Calculated properties

formula; system; functional; remark; ¹⁷O NMR quadrupolar coupling parameter C_Q [MHz]; EFG asymmetry parameter η
reduced-density amorphous InGaZnO4 (ρ = 4.75 g cm⁻³); "O atom (bonded to 1 In, 1 Ga and 1 Zn; 3.02 Å from the defect) at an O vacancy (charge +2; the missing O was bonded to 1 In and 2 Ga; nearest metals In at 2.5 Å, Ga at 2.6 Å, Ga at 2.8 Å, Zn at 3.3 Å and Zn at 3.3 Å)"; r²SCAN; "such values missed their lab check; a learned potential made the glass"; 4.85; 0.51